Q: What does hybrid DFT (HSE06) give for an As atom (bonded to 1 Ga at 2.48 Å, 1 In at 2.69 Å and 1 Al at 2.73 Å; 2.3 Å from the defect's centre; 0.8 Å into the In0.5Ga0.5As from the interface) at an As dangling bond (backed by one Al, one Ga and one In) with added OH (charge -1; spin moment 1 μB; 0.1 Å into the In0.5Ga0.5As from the interface) in a stack of Al2O3 on As-terminated In0.5Ga0.5As(001) (remark: one small model of the interface; the alloy is an ordered stand-in; the passivant doesn't stay bonded at the defect; the defect has rebonded away from its first site)?
A: The ground-state As partial charge from intrinsic atomic orbitals is -0.25 e.